Simulation summary

r²SCAN on HSE06 geometries gives the N_O–N_O center in rutile SnO2 (space group P42/mnm) (charge +1, spin 1/2, about C1 symmetry, nucleus: Sn with 4 O at 1.96 to 2.08 Å and 2 N at 2.09 to 2.14 Å, 2.09 Å from the atom with the most spin) (remark: this charge is never the stable one; the isotropic part lacks core polarization) an isotropic ¹¹⁹Sn hyperfine coupling a of 353 MHz and an axial ¹¹⁹Sn hyperfine coupling b (A∥ = a + 2b) of -13.4 MHz.